Computed values

r2SCAN+rVV10 run on ordered Sn0.5Ge0.5O in No. 129, uniaxially strained by +1% along [100] (remark: without LO-TO splitting) finished: highest-frequency Γ mode without LO–TO splitting = 556 1/cm
PBEsol run on ordered In0.75Al0.25As in No. 38 (remark: without LO-TO splitting) finished: highest-frequency Γ mode without LO–TO splitting = 327 1/cm
HSE06 run on cubic Zr3N4, biaxial ε∥ = -0.5%, (110) plane (remark: without LO-TO splitting) finished: highest-frequency Γ mode without LO–TO splitting = 690 1/cm
PBEsol run on Hg3Zn3Se2S4 in No. 8 (remark: without LO-TO splitting) finished: highest-frequency Γ mode without LO–TO splitting = 316 1/cm